Simulation summary

Ga2 Ir1 La2 (C2/m) / r²SCAN / absorption of a small sphere in water (400 to 700 nm): 19 μm²/μm³ / absorption of a small sphere in water (700 to 1350 nm): 5.6 μm²/μm³